* Cl interface diffusion at the Rh(111) ∥ β-Si₃N₄(0001) CSL interface, 25:3 surface unit cells, twist angle 30°, in-plane strain in Si₃N₄ of 2% and 2%: GGA-PBEsol (remark: the same calculation in r2SCAN missed its lab check; an idealized interface) segregation energy referenced to the solute's lowest-energy site in bulk Rh (negative values favor segregation) -2.22 eV
* Si diffusion along the Σ5(310)[001] STGB in fcc Rh: GGA-PBEsol (remark: the same calculation in r2SCAN missed its lab check) segregation energy referenced to the solute's lowest-energy site in bulk Rh (negative values favor segregation) -0.70 eV